First-principles data

Nb2Mo3 in P4/mmm, neutral V_Mo defect (site 2 of 4), 40-atom supercell, Mo-rich conditions | DFT (r2SCAN) | formation enthalpy 3.1 eV
Zr4RuPd in P4/mmm, neutral V_Zr defect (13-fold site), supercell size: 24 atoms, reference: pure elements | DFT (r2SCAN) | formation enthalpy 3.9 eV
Co9B2Ge4 in I-42m, neutral V_B defect, supercell size: 30 atoms, reference: pure elements | r²SCAN+rVV10 (remark: doubtful: it includes the strain energy of another functional's geometry) | formation enthalpy 2.1 eV
Ti4NiAgAl6 in Imm2, neutral Ag_Ti defect (next to 8 Al, 2 Ni and 2 Ti), supercell size: 24 atoms, reference: pure elements | DFT (LDA) (remark: doubtful: it includes the strain energy of another functional's geometry) | formation enthalpy 1.6 eV
Zr4GaSb in P4/mcc, neutral H interstitial, 24-atom cell, from the pure elements | vdW-DF2 (remark: doubtful: it includes the strain energy of another functional's geometry) | formation enthalpy -0.5 eV
PbCdSnTe3 in P1, neutral V_Cd defect (site 1 of 2), supercell size: 36 atoms, reference: pure elements | DFT (PBEsol) | formation enthalpy 0.9 eV
La2BiSbTe2 in P-4m2, neutral Bi_La defect, supercell size: 24 atoms, reference: pure elements | DFT (LDA) (remark: doubtful: it includes the strain energy of another functional's geometry) | formation enthalpy 4.2 eV
SrAg9Zn3 in C2/m, neutral V_Zn defect (10-fold site), supercell size: 26 atoms, reference: pure elements | DFT (PBEsol) (remark: doubtful: it relaxed to a cell whose proportions differ from the given one's by over 8%) | formation enthalpy 1.1 eV
Ru4FeAl5 in P4/mmm, neutral Al_Ru defect (8-fold site), supercell size: 40 atoms, reference: pure elements | SevenNet-0 (machine-learned potential) | formation enthalpy -0.1 eV
SrMg3Cu in P21/m, neutral Cu vacancy, 60-atom cell, from the pure elements | PET-OMat-S (machine-learned potential) | formation enthalpy 0.5 eV
LaPdIn4Ga2 in P4/mmm, neutral C_i defect, supercell size: 32 atoms, reference: pure elements | hybrid DFT (HSE06) (remark: doubtful: it includes the strain energy of another functional's geometry) | formation enthalpy 3.2 eV
alpha-Sr2CuB2O6, neutral V_O defect (site 1 of 3), supercell size: 44 atoms, reference: pure elements | DFT (PBEsol) | formation enthalpy 3.7 eV